Calculated properties

[r2SCAN+rVV10] (0001) Al4ZnAs4Se surface (R3m): surface energy per unit area = 1.02 J/m^2
[HSEsol] Al6Ga16In8MgPoO48 (C2): cell volume per atom = 11.1 Å^3/atom
[r²SCAN] W2AuTmO8 (P2/c): cell volume per atom = 12.8 Å^3/atom
[GGA-PBEsol] eta-Hf3N2: shear elastic modulus = 142 GPa, Young's modulus = 351 GPa
[r2SCAN+rVV10] Ti3Cr2Ge3 (P63/mcm): cell volume per atom = 14.9 Å^3/atom
[the study of adsorption in HSE06+D4 (starting from r2SCAN+rVV10's structures)] (100) AlCa3Sb3 surface (Pnma): energy of adsorption of sulfur from D4-corrected HSE06 = -1.08 eV
[GGA-PBEsol] Ru7Ta (P-6m2): cell volume per atom = 13.8 Å^3/atom
[r²SCAN] cubic lanthanum aluminate (Pm-3m): formation energy per atom = -3.61 eV/atom [lab value: La2Al2O6 (R-3c): formation enthalpy -3588 kJ/mol (298 K)]
[r²SCAN] MgZr2Ga2 (P4/mbm), (211) surface: surface energy per unit area = 1.75 J/m^2
[r²SCAN] Ta8TiBa7O16N8 (Pm): shear elastic modulus = 71 GPa, Young's modulus = 176 GPa
[r²SCAN] MnAlSi (I4mm): calculated direct gap E_g^dir = 1.13 eV
[HSE] Bi6TeO12 (R-3): calculated direct gap E_g^dir = 3.74 eV
[r²SCAN] Lu4Hf3O12 (P-1): net magnetic moment μ = 0.00 μB/atom
[r2SCAN (on a learned potential's structures, which DFT didn't relax again where its forces were small, with any size correction from that potential's own relaxations)] AlBa3As3 (Cmce): lowest energy barrier for long-range migration of interstitial He = 0.55 eV
[r²SCAN] AcIr2 (Fd-3m): net magnetic moment μ = 0.00 μB/atom
[r²SCAN] Co2MnNb (Fm-3m): calculated band-gap energy = 0.00 eV